First-principles data

[RPBE on rescaled rev-vdW-DF2 geometries] Hf on one N site 2.1 Å below the TiN(100) surface, hafnium relaxes away from the ideal site (remark: the same calculation in rev-vdW-DF2 missed its lab check on pure metals; metastable, as a structure with a displaced host atom lies over 1 eV lower): E_f(Hf_N) with μ_Hf from bulk Hf and μ_N = E(NH3, g) − 3/2 E(H2) = 10.87 eV, segregation energy relative to the equivalent site 4.3 Å below the surface (negative if this site is favored) = 0.45 eV